La1 Pd2 Sb2 Zr1 (P-3m1) by r2SCAN -> Drude plasma energy (mean over directions) 2.773 eV, Drude plasma energy (in the basal plane) 2.818 eV, Drude plasma energy (along c) 2.682 eV, resistivity times mean free path, ρλ (mean over directions) 23.34 10⁻¹⁶ Ω m², resistivity times mean free path, ρλ (in the basal plane) 24.98 10⁻¹⁶ Ω m², resistivity times mean free path, ρλ (along c) 20.63 10⁻¹⁶ Ω m²
Mg1 Ni4 Zr1 (F-43m) by r2SCAN -> volume 13.1 Å³/atom
Be5 Se2 Te3 (I-4m2) by HSE06 -> electron effective mass 0.39 m_e
Pb2 Si3 Sn3 (P3m1) by PBEsol -> lowest optical phonon at the zone centre (negative if imaginary) 28.50 cm⁻¹
In1 N3 Sc2 (P-3m1), -0.5% strain applied along the [0001] axis by r2SCAN (remark: without LO-TO splitting) -> highest zone-center phonon 634 cm-1
Al2 Co1 Cu3 (Cmmm) by SevenNet-0 (machine-learned potential) -> shear modulus (Hill average) 33.81 GPa, Young's modulus (Hill average) 93.74 GPa, Poisson's ratio (Hill average) 0.386, longitudinal speed of sound in a polycrystal 5.190 km/s, transverse speed of sound in a polycrystal 2.235 km/s, elastic Debye temperature 324.7 K
Al2 Ga3 N3 P2 (R3m) by HSE12s+SOC -> calculated band gap 0.00 eV
Bi2 Ca1 O6 Sn1 (R3), +1% strain applied along the [11-20] axis by r2SCAN -> lowest optical phonon at the zone centre (negative if imaginary) 57.72 cm⁻¹, mean electronic relative permittivity 4.733, long-wavelength refractive index (mean over directions) 2.176
Al3 Ga1 N4 (P-4m2), -1% (100) biaxial strain by PET-OMat-S (machine-learned potential) -> mean lattice thermal conductivity at 300 K 116.4 W/(m K), lattice thermal conductivity across the c axis at 300 K 141.7 W/(m K), lattice thermal conductivity along the c axis at 300 K 65.74 W/(m K), mean lattice thermal conductivity at 300 K with a single isotope of each element 120.9 W/(m K)
AgBa2TlI6 (R3) by PBEsol -> hole mass (harmonic mean over directions) 0.800 m_e, shear modulus (Hill average) 3.51 GPa, Young's modulus (Hill average) 9.90 GPa, elastic constant C11 24.35 GPa, elastic constant C12 18.09 GPa
Cu2 Mg1 Sc1 (P6_3/mmc) by MS-B86bl -> volume 16.8 Å³/atom
Al3 B1 N2 P2 (P-4m2) by BEEF-vdW (remark: doubtful) -> hole mass (harmonic mean over directions) 0.467 m_e
Ga2 Te5 (I4/m) by PBEsol (remark: doubtful) -> static dielectric constant 25.4
epsilon-Ti2N, +1.5% strain applied along the [110] axis by BLYP -> calculated band gap 0.00 eV
LaInF6 (Fm-3m) by PBEsol -> mean electronic relative permittivity 2.058, long-wavelength refractive index (mean over directions) 1.435, birefringence (extraordinary less ordinary index) 0.000
Al1 Zr2 (I4/mcm), in the Zr2Si lattice by PBEsol -> lowest optical phonon at the zone centre (negative if imaginary) 89.64 cm⁻¹